First-principles data

HCl on the bare ruthenium (0001) surface, adsorbed as the whole molecule, 0.99 per square nanometre; r2SCAN+rVV10 (remark: this method missed its lab check; at best metastable, as a reacted form is lower in r2SCAN+rVV10); E_ads (negative for stable adsorption): -0.46 eV
atomic S adsorbed on bare TiN(100), coverage 0.86 per nm²; rev-vdW-DF2 (remark: the same calculation in r2SCAN+rVV10 missed its lab check; a bond of the surface opens); E_ads (negative for stable adsorption): -4.03 eV
SiH3(NMe2) adsorbed on Si(100)-(2×1), with one H on each dimer atom, coverage 0.85 per nm², intact; HSE06-D3//r2SCAN+rVV10 (remark: not checked against measurements); E_ads (negative for stable adsorption): -0.49 eV
NH2 adsorbed on amorphous Si2N2O with 1.7 NH2, 3.4 OH and 3.4 NH per nm², adsorbed as the whole molecule, 0.85 per square nanometre; RPBE-D3//r2SCAN+rVV10 (remark: not checked against measurements; one small patch, and a learned potential made the glass; the surface is metastable, as it has a lower form; a bond of the surface opens); E_ads (negative for stable adsorption): -1.31 eV
CoCp2 adsorbed on dried amorphous SiO2, with strained, exposed Si and 1.4 free OH per nm², adsorbed as the whole molecule, 0.69 per square nanometre; ωB97M-V//r2SCAN+rVV10 (remark: the same calculation in r2SCAN+rVV10 missed its lab check; one small patch, and a learned potential made the glass; the surface is metastable, as it has a lower form); E_ads (negative for stable adsorption): -0.73 eV
Zr(NEtMe)4 adsorbed on fluorinated α-Al2O3(0001), with 15.3 bridging F per nm², adsorbed as the whole molecule, 0.73 per square nanometre; RPBE-D3//r2SCAN+rVV10 (remark: not checked against measurements); E_ads (negative for stable adsorption): -0.75 eV
CH3 adsorbed on Al/Ni-terminated NiAl(110) precovered with 5.3 CH3 per nm², simulation cell of 0.94 nm² in the surface plane; rev-vdW-DF2 (remark: this method missed its lab check on clean surfaces); adsorption energy (negative values indicate binding): -1.76 eV; coverage-induced change in adsorption energy from the clean surface (positive if weaker): -0.08 eV
fluorine adatom on nitrogen-precovered molybdenum (110) (8.0 × 10¹⁴ N atoms/cm²), simulation cell of 1.12 nm² in the surface plane; optB88-vdW//rev-vdW-DF2 (remark: the same calculation in rev-vdW-DF2 missed its lab check on clean surfaces); adsorption energy (negative values indicate binding): -4.59 eV; coverage-induced change in adsorption energy from the clean surface (positive if weaker): 0.59 eV
SiMe3(NMe2) adsorbed on bare RuAl(110), coverage 1.00 per nm², intact; r2SCAN+rVV10 (remark: this method missed its lab check); E_ads (negative for stable adsorption): -1.28 eV
TiCl4 on the bare nickel (100) surface, adsorbed as the whole molecule, 1.04 per square nanometre; rev-vdW-DF2 (remark: the same calculation in r2SCAN+rVV10 missed its lab check); E_ads (negative for stable adsorption): -2.70 eV
AlMe2Cl adsorbed on the bare Ag(111) surface, adsorbed as the whole molecule, 0.87 per square nanometre; rev-vdW-DF2 (remark: the same calculation in r2SCAN+rVV10 missed its lab check; counts from the monomer, though the vapour can be largely dimers); E_ads (negative for stable adsorption): -0.77 eV
MeCHO adsorbed on hydroxylated monoclinic HfO2(-111), with 2.3 terminal OH and 2.3 bridging OH per nm², adsorbed as the whole molecule, 0.76 per square nanometre; HSE06-D3//r2SCAN+rVV10 (remark: not checked against measurements; a bond of the surface opens); E_ads (negative for stable adsorption): -1.46 eV
SiCl2 on an isolated monolayer of MoS2, adsorbed as the whole molecule, 0.72 per square nanometre; RPBE-D3//r2SCAN+rVV10 (remark: not checked against measurements); E_ads (negative for stable adsorption): -0.57 eV
MoH2Cp2 adsorbed on Si-terminated tetragonal MoSi2(112) precovered with 15.7 Si per nm², simulation cell of 1.65 nm² in the surface plane; RPBE//rev-vdW-DF2 (remark: the same calculation in rev-vdW-DF2 missed its lab check on clean surfaces; the surface itself rearranges; the layer rearranges into a lower form than its reference; an adsorbed state may be short-lived; the search may have missed a lower arrangement of the layer; the layer is metastable); adsorption energy (negative values indicate binding): -0.62 eV
HfCl4 on a single free h-BN sheet, adsorbed as the whole molecule, 0.74 per square nanometre; ωB97M-V//r2SCAN+rVV10 (remark: not checked against measurements); E_ads (negative for stable adsorption): -0.48 eV
Ti(NMe2)4 adsorbed on hydroxylated bixbyite Y2O3(111), with 3.1 bridging OH per nm², coverage 0.52 per nm², intact; RPBE-D3//r2SCAN+rVV10 (remark: not checked against measurements); E_ads (negative for stable adsorption): -1.35 eV
Hf(NMe2)4 adsorbed on Ge(100)-(2×1), with one OH and one H on each dimer, and every OH on the same side of the row, adsorbed as the whole molecule, 0.78 per square nanometre; RPBE-D3//r2SCAN+rVV10 (remark: not checked against measurements; at best metastable, as a reacted form is lower in r2SCAN+rVV10); E_ads (negative for stable adsorption): -1.08 eV
Co(CO)4 adsorbed on the CO-precovered Si-terminated CoSi2(111) surface (3.6 CO/nm²), simulation cell of 1.12 nm² in the surface plane; optB88-vdW//rev-vdW-DF2 (remark: the same calculation in rev-vdW-DF2 missed its lab check on clean surfaces); adsorption energy (negative values indicate binding): -1.72 eV; coverage-induced change in adsorption energy from the clean surface (positive if weaker): 0.09 eV
HfCp(NMe2)3 adsorbed on bare MgO(100), adsorbed as the whole molecule, 0.71 per square nanometre; ωB97M-V//r2SCAN+rVV10 (remark: not checked against measurements); E_ads (negative for stable adsorption): -1.06 eV
HN(CH3)2 adsorbed on Si-terminated ZrSi2(021) (axes c < a < b); RPBE//rev-vdW-DF2 (remark: the same calculation in rev-vdW-DF2 missed its lab check); adsorption energy (negative values indicate binding): -0.18 eV; formation energy relative to CH4(g), NH3(g) and H2(g): 2.01 eV
aniline adsorbed on bare α-MoO3(010), coverage 0.77 per nm², intact; r2SCAN+rVV10 (remark: the gap nearly closes, so it's sensitive to the cell and method); E_ads (negative for stable adsorption): -0.76 eV
NiCp2 adsorbed on hydroxylated anatase TiO2(001), with 4.7 terminal OH per nm², coverage 0.78 per nm², intact; HSE06-D3//r2SCAN+rVV10 (remark: not checked against measurements; the gap nearly closes, so it's sensitive to the cell and method; the real surface's reconstruction is left out); E_ads (negative for stable adsorption): -0.73 eV
adsorption of H2O on bare hexagonal La2O3(0001), adsorbed as the whole molecule, 0.83 per square nanometre; rev-vdW-DF2//r2SCAN+rVV10; E_ads (negative for stable adsorption): -0.61 eV
H2O adsorbed on bare GaAs(110), coverage 0.74 per nm², intact; r2SCAN+rVV10 (remark: this method missed its lab check); E_ads (negative for stable adsorption): -0.97 eV